{"compound": "bare α-quartz SiO2(0001), closed by siloxane bridges", "system": "gain peak (mostly the antisymmetric deformation of CH3 bonded to N; the higher in wavenumber of 2 such) in the infrared difference spectrum (after less before, reacting groups only, field normal to the surface, 20 cm-1 line width) of the step SiMe3(NMe2) → SiMe3* + NMe2*, 1.4 nm² cell", "method": "r2SCAN+rVV10", "remark": "not checked against measurements; the product may have lower forms", "IR intensity gain per cell, expressed as a single line of equal peak height [km/mol]": 5.2}